When Cd10S2Te3Se5 (Pm) is calculated with DFT (LDA) (remark: doubtful: it includes the strain energy of another functional's geometry), the mixing energy relative to Cd₅STe₄ and Cd₅SSe₄ in the Cm structure is 8.399 meV atom⁻¹.